Computed values

r²SCAN+rVV10 with HSE06 band edges gives S vacancy in InAsS4 (space group I-4) (in the growth that favours it most) a formation energy with Fermi level in mid gap of 1.03 eV. r²SCAN predicts that the (100) surface of WO3 (space group Pm-3m) (ending in half a plane of O over WO2, from the bulk band edges) has an electron affinity of 6.36 eV. As measured, WO3 (P21/c) has an electron affinity of 6.4 eV. r²SCAN gives the (021) surface of V4KO10 (space group Cmcm, #63) (top layer 2 O (out of 3 O), then V and, on the other side, top layer O (out of 3 O), then O) a mean surface energy of 0.78 J/m² and a mean tensile surface stress averaged over directions of 1.2 N/m. r²SCAN+rVV10 with HSE06 band edges gives a Ba vacancy (V(Ba)) in Ba2SeS (space group R-3m, #166) (in the growth that favours it most) (remark: further charges may be stable) a formation energy with Fermi level at valence band top (charge +4) of 1.36 eV, a formation energy with Fermi level at valence band top (charge +3) of 1.45 eV, a formation energy with Fermi level at valence band top (charge +2) of 1.44 eV, a formation energy with Fermi level at valence band top (charge +1) of 2.33 eV, a formation energy with Fermi level at valence band top (charge 0) of 3.09 eV and a formation energy with Fermi level at valence band top (charge -1) of 3.41 eV.